With non-spin-polarized r²SCAN+rVV10//rev-vdW-DF2 in VASP, we obtain for splitting of SiHOC(CH3)(CHC(CH3)(O))* on Ru(10-11) into co-product adsorbates acetylacetonate (acac*) and SiH* (acac: acetylacetonate) (remark: the same calculation in rev-vdW-DF2 missed its lab check; these minima needn't be the lowest) a forward barrier from the local minimum just before the transition state of 0.078 eV and a reverse barrier from the local minimum just after the transition state of 0.265 eV.
Calculations on SiH2F(ads) → SiHF(ads) + H(ads) on the Mo(321) surface with non-spin-polarized r²SCAN+rVV10//rev-vdW-DF2 (remark: the same calculation in rev-vdW-DF2 missed its lab check; these minima needn't be the lowest) yield a forward barrier from the local minimum just before the transition state of 0.070 eV and a reverse barrier from the local minimum just after the transition state of 0.451 eV.
Calculations on the reaction N2O* → N2* + O* on Rh(111) with non-spin-polarized r²SCAN+rVV10//rev-vdW-DF2 in VASP (remark: the same calculation in rev-vdW-DF2 missed its lab check; these minima needn't be the lowest) yield a forward barrier from the local minimum just before the transition state of 0.097 eV and a reverse barrier from the local minimum just after the transition state of 2.953 eV.